Simulation summary

Formula; Symmetry; Functional; Formation energy [eV atom⁻¹]; experiment
hexagonal lead(II) selenide; P63/mmc; r2SCAN+rVV10; -0.57; PbSe (Fm-3m): formation enthalpy = -102.9 kJ/mol (298 K)
monoclinic Sn3TeSeS; P21/m; r2SCAN+rVV10; -0.39; -
MgSi; Cmcm; DFT (r2SCAN); 0.00; -
triclinic NaLi2PuCl8; P-1; r2SCAN+rVV10; -1.89; -
rhombohedral BaHTe; R3m; r2SCAN+rVV10; -1.38; -
rhombohedral titanium monofluoride; R-3m; r2SCAN+U+rVV10; -2.25; -
tetragonal MgTaN2; P4/mmm; DFT (r2SCAN); -1.27; -
monoclinic Sb2TeS2; C2/m; r2SCAN+rVV10; -0.14; -